DFT results

monoclinic BaPt2Sb2 (No. 12) by HSE03 -> DOS within ~0.4 eV of E_F 0.447 states/eV per atom
monoclinic Ti3Se4STe (No. 8) by vdW-DF-cx -> DOS within ~0.4 eV of E_F 0.392 states/eV per atom